At the GFN1-xTB (tight binding) level, trigonal C2Ge5Si5 (P3m1) shows a GH of 21.24 GPa, a Young's modulus (Voigt–Reuss–Hill average) of 59.11 GPa, an elastic stiffness constant C11 of 121.6 GPa, an elastic stiffness constant C12 of 87.30 GPa, an elastic stiffness constant C13 of 52.20 GPa and an elastic stiffness constant C33 of 192.6 GPa.
According to rSCAN, cubic ScGa3N4 (Pm-3m) has a calculated electronic band gap of 0.4 eV.
According to PBE, IrCuAl (Fmmm) has an average DOS within approximately ±0.2 eV of the Fermi level of 0.491 states/eV per atom.
According to MACE-MPA-0 (machine-learned potential), trigonal Ga2AlN2As (P3m1) has a formation enthalpy of -0.5 eV atom⁻¹.
According to B3LYP, Ga2AlP2Sb (P3m1) has a calculated minimum vertical band gap of 0.700 eV.
According to PBEsol, hexagonal CoAg (P63/mmc) has an average DOS within approximately ±0.2 eV of the Fermi level of 1.147 states/eV per atom, a ⟨vF⟩ of 3.087 10⁵ m/s, a degree of spin polarisation around EF of -74.04 % and a maximum site-projected spin moment of 1.806 μB.
At the PBE level, monoclinic Sn2HfGeN4 (Cm) ([100] axis strained by +2.25%, remaining dimensions unchanged) shows a mean NN distance of 2.007 angstrom, a shortest Hf–X distance (X in the first shell) of 2.039 angstrom and a longest Hf–neighbour distance in the first coordination sphere of 2.097 angstrom.
According to HSE06@PBE, SnGeO2 (P4/nmm) (-0.8% biaxial strain in the (001) plane) has a calculated electronic band gap of 1.4 eV.
At the LDA level, monoclinic TiTaAl2 (P2/m) shows an average DOS within approximately ±0.2 eV of the Fermi level of 0.882 states/eV per atom and a ⟨vF⟩ of 3.025 10⁵ m/s.
According to PBEsol, cubic MnFePd6 (Fm-3m) (biaxially strained by -1.5% in the (001) plane) has an average volume per atom of 14 Å^3/atom.
At the SevenNet-l3i5 (machine-learned potential) level, orthorhombic V7WCN5 (Amm2) shows a formation enthalpy of -0.8 eV atom⁻¹.
According to MACE-MPA-0 (machine-learned potential), cubic TiCoBi (F-43m) has a polycrystalline longitudinal elastic wave velocity vl of 4.878 km/s, a polycrystalline shear wave velocity of 2.480 km/s and a Debye temperature from elastic wave velocities of 314.7 K.
According to WC, monoclinic PtNi3Si4 (Pm) has an average DOS within approximately ±0.2 eV of the Fermi level of 0.302 states/eV per atom.
According to HSEsol, a free-standing 2D crystal of InSbSeTe2 has a calculated electronic band gap of 1.1 eV.
According to PBEsol+SOC, tetragonal diplatinum silicide (Pt2Si) (I4/mmm) (biaxially strained by +1% in the (001) plane) has an average DOS within approximately ±0.2 eV of the Fermi level of 0.309 states/eV per atom and a ⟨vF⟩ of 8.057 10⁵ m/s.
According to PET-OMat-S+D3(BJ) (machine-learned potential), trigonal Hf2TiS6 (P-3m1) (biaxially strained by +1.6% in the (0001) plane) has an average volume per atom of 21 Å^3/atom.